First-principles data

At the HSE06 level, a neutral Sb monovacancy (V_{Sb}) (site 1 of 4) in AlIn₂PSb₂ in No. 8 (36 atoms/cell) shows a calculated largest energy gap near the Fermi level of 0.525 eV and a calculated energy separation between the highest filled and lowest empty states of 0.000 eV.
According to r²SCAN+D4, a Bi atom occupying a Se lattice site (Bi_{Se}) (site 1 of 2) in Cu₃PS₂Se₂ in No. 31 (sublattice concentration 1/8) has a M_tot per cell of 1 Bohr magnetons and a maximum spin magnetic moment on a single atom of 0.196 Bohr magnetons.
According to HSE06, the Li₂BrI(010) surface in No. 8 (8.6 Å slab) has an E_surf of 0.14 J/m2.
At the r²SCAN level, a neutral Ba monovacancy (V_{Ba}) in Au₆SrBa₂ in No. 162 (27-atom simulation cell, with respect to the elemental phases) shows a defect formation enthalpy ΔH_f of 3.60 eV.
According to r²SCAN+D3(BJ), Sc₂CF₂ in No. 164 has a calculated largest energy gap near the Fermi level of 1.254 eV and a calculated energy separation between the highest filled and lowest empty states of 1.254 eV.
According to r²SCAN, a Fe atom occupying a Pt lattice site (Fe_{Pt}) (10-fold site) in Pt₇ZrGe₂ in No. 69 (sublattice concentration 1/21) has a cell length a of 5.678 angstrom, a cell parameter along the b axis of 5.694 angstrom, a unit-cell edge length c of 20.29 angstrom, a mean dopant-site bond length (CN = 10) of 2.744 angstrom and a volume change per atom of -0.286 %.
According to r²SCAN+rVV10+SOC, a Zn atom occupying a Ge lattice site (Zn_{Ge}) in ZrNi₂Ge₂ in No. 139 (sublattice concentration 1/10) has a DOS within ~0.4 eV of E_F of 0.674 states/eV per atom.
At the PBEsol level, a neutral In monovacancy (V_{In}) (site 2 of 4) in GaIn₇P₄As₄ in No. 25 (32-atom simulation cell, with respect to the elemental phases) (remark: doubtful) shows a defect formation enthalpy ΔH_f of 3.19 eV.